DFT results

| Crystal | Case | Theory | Bader charge on the reacting Sb atom in the transition state [e] | Bader charge on the reacting Ga atom in the transition state [e] | Bader charge on the reacting Ge atom in the transition state [e] | Bader charge on the reacting H atom in the transition state [e] |
|---|---|---|---|---|---|---|
| bare GaSb(110) | reaction GeH4(g) → GeH3* + H* (dissociative adsorption; GeH3 goes to the Ga atom and H to the Sb atom) at two bonded surface atoms (bare Ga and bare Sb), cell cross-section 1.58 nm² parallel to the surface | r²SCAN+rVV10 | -0.18 | 0.38 | 0.94 | -0.28 |